With LDA, we obtain for Cd3Hg5Zn2Te10 [P1] (remark: doubtful: it includes the strain energy of another functional's geometry) an energy of mixing from Cd4ZnTe5 and Hg4ZnTe5 in the Cm structure of 2.849 meV/atom.